First-principles data

Within r2SCAN, a Ga atom (bonded to 4 O; 3.90 Å from the defect) at interstitial H (charge -1; as a hydroxyl; nearest metals Zn at 2.6 Å, Zn at 2.7 Å, In at 2.7 Å, In at 2.9 Å and Zn at 3.4 Å) in amorphous form of InGaZnO4 (remark: such values missed their lab check; a learned potential made the glass; it may ionize in a larger cell; metals trap two of the electrons, and in HSE06 such forms are almost never as stable as charge +1) is found to have a ⁷¹Ga quadrupolar coupling constant C_Q of -11.9 MHz and a ηQ of 0.65.